1. KPt3Ga2 [P6/mmm], (10-11) surface: r2SCAN meta-GGA surface energy 1.16 J/m2
2. BaSrSiO4(0 0 1) surface [Pnma]: r2SCAN meta-GGA surface energy 0.80 J/m2